Task: estimate the r²SCAN+rVV10 result for the reaction Ge-Se + HF → Ge-F + H-Se of one molecule with one Ge-Se bond in amorphous GeSe2 (at one 2.56 Å bond picked for a low transition state, with the attacked Ge bonded to 2 Se, and the leaving Se to 2 Ge at an angle of 111° to the bond, with the molecule beside it, before it reacts) (remark: a learned potential made the glass).
Answer: Bader effective charge of the Ge being attacked 0.74 e, q_Bader(leaving Se) -0.58 e, Bader effective charge of the F atom originating from the molecule -0.81 e and AIM charge on the hydrogen atom being transferred 0.69 e